First-principles data

r²SCAN0 run on Ba₂₄Sr₇SnO₃₂ (R3m, #160) finished: density ρ = 5.83 g/cm³, energy relative to the most stable decomposition products = 48 meV atom⁻¹
r²SCAN+rVV10 run on BaGe (Cmcm, #63) finished: density ρ = 5.38 g/cm³, energy relative to the most stable decomposition products = -34 meV atom⁻¹, E_coh = 3.89 eV per atom, density of states at the Fermi energy = 0.24 per eV per atom
DFT (r2SCAN) run on K₃Ca₂BiO₆ (C2/m, #12) finished: density ρ = 4.42 g/cm³, energy relative to the most stable decomposition products = -47 meV atom⁻¹, E_coh = 4.25 eV per atom
r²SCAN+rVV10 run on GdV₃O₉ (P2₁/m, #11) finished: density ρ = 5.39 g/cm³, energy relative to the most stable decomposition products = 88 meV atom⁻¹, E_coh = 6.22 eV per atom
DFT (r2SCAN) run on NdNi₄Cu (Cmmm, #65) finished: density ρ = 8.80 g/cm³, energy relative to the most stable decomposition products = 14 meV atom⁻¹, density of states at the Fermi energy = 0.78 per eV per atom
OFR2 run on Rh₂Ge (Pnma, #62) finished: density ρ = 11.21 g/cm³, density of states at the Fermi energy = 0.81 per eV per atom [experimental value: density 11 g/cm³]
DFT (r2SCAN) run on Ti4ZnAl11 (P4mm) finished: density ρ = 3.71 g/cm³, energy relative to the most stable decomposition products = 15 meV atom⁻¹, E_coh = 4.15 eV per atom, density of states at the Fermi energy = 0.30 per eV per atom
DFT (r2SCAN) run on ScGeSi (Cmcm, #63) finished: density ρ = 4.56 g/cm³, energy relative to the most stable decomposition products = 51 meV atom⁻¹, E_coh = 4.74 eV per atom, density of states at the Fermi energy = 0.34 per eV per atom
DFT (r2SCAN) run on Pd₃S₄ (Fd3̄m, #227) finished: density ρ = 5.87 g/cm³, energy relative to the most stable decomposition products = 89 meV atom⁻¹, E_coh = 3.77 eV per atom, density of states at the Fermi energy = 0.28 per eV per atom
r²SCAN+U run on cubic Ag₂O, ISPIN = 1 finished: density ρ = 7.15 g/cm³ [experimental value: Ag2O (cubic, Pn-3m): density 7.22 g/cm³ (298 K)]
r²SCAN+rVV10 run on Li₂SrBi₂ (P4/nmm, #129) finished: density ρ = 6.48 g/cm³, energy relative to the most stable decomposition products = 11 meV atom⁻¹, E_coh = 2.82 eV per atom, density of states at the Fermi energy = 0.28 per eV per atom
rev-vdW-DF2 run on IrTe2 (P-3m1) finished: density ρ = 10.08 g/cm³, energy relative to the most stable decomposition products = 25 meV atom⁻¹, density of states at the Fermi energy = 0.61 per eV per atom [experimental value: density 10.3 g/cm³ (X-ray density)]
DFT (r2SCAN) run on Ti₂Ta₂NbC₅ (R3m, #160) finished: density ρ = 9.41 g/cm³, E_coh = 7.79 eV per atom, density of states at the Fermi energy = 0.29 per eV per atom
r²SCAN+rVV10 run on Na₃SiTe₃ (P2₁/c, #14) finished: density ρ = 3.75 g/cm³, energy relative to the most stable decomposition products = 4 meV atom⁻¹, E_coh = 3.05 eV per atom [experimental value: density 3.7 g/cm³ (K6Sn2Te6 type, direct density measurement)]
DFT (r2SCAN) run on Li₄Ca₃Si₂N₆ (C2/m, #12) finished: density ρ = 2.87 g/cm³, energy relative to the most stable decomposition products = -28 meV atom⁻¹, E_coh = 4.53 eV per atom
r²SCAN+rVV10 run on Sc₄AsS₃ (I4/mmm, #139) finished: density ρ = 3.99 g/cm³, energy relative to the most stable decomposition products = 9 meV atom⁻¹, E_coh = 5.67 eV per atom, density of states at the Fermi energy = 0.44 per eV per atom
DFT (r2SCAN) run on CaAl₂S₄ (Fddd, #70) finished: density ρ = 2.41 g/cm³, energy relative to the most stable decomposition products = -47 meV atom⁻¹, E_coh = 4.65 eV per atom
r²SCAN+rVV10 run on Cu5S4 (P3m1) finished: density ρ = 5.09 g/cm³, energy relative to the most stable decomposition products = 44 meV atom⁻¹, E_coh = 3.90 eV per atom, density of states at the Fermi energy = 0.25 per eV per atom
DFT (r2SCAN) run on RbLaO₂ (R3̄m, #166) finished: density ρ = 5.38 g/cm³, energy relative to the most stable decomposition products = -102 meV atom⁻¹, E_coh = 5.42 eV per atom
DFT (r2SCAN) run on CuZr₄S₈ (F4̄3m, #216) finished: density ρ = 4.02 g/cm³, energy relative to the most stable decomposition products = -4 meV atom⁻¹, E_coh = 5.52 eV per atom, density of states at the Fermi energy = 0.28 per eV per atom
r²SCAN+U run on BiMg₃V₁₆O₃₆ (P1, #1) finished: density ρ = 4.22 g/cm³, energy relative to the most stable decomposition products = 72 meV atom⁻¹
DFT (r2SCAN) run on L10 FePd (P4/mmm) finished: density ρ = 9.80 g/cm³, energy relative to the most stable decomposition products = 14 meV atom⁻¹, density of states at the Fermi energy = 0.61 per eV per atom
DFT (r2SCAN) run on Ca₃Pd₂P₃ (Cmcm, #63) finished: density ρ = 4.39 g/cm³, energy relative to the most stable decomposition products = 17 meV atom⁻¹, E_coh = 4.23 eV per atom, density of states at the Fermi energy = 0.30 per eV per atom
DFT (r2SCAN) run on Hf₃N₄ (Pnma, #62) finished: density ρ = 12.19 g/cm³, E_coh = 7.26 eV per atom [experimental value: Hf3N4 (cubic (c-Hf3N4), I-43d): density 13.06 g/cm³]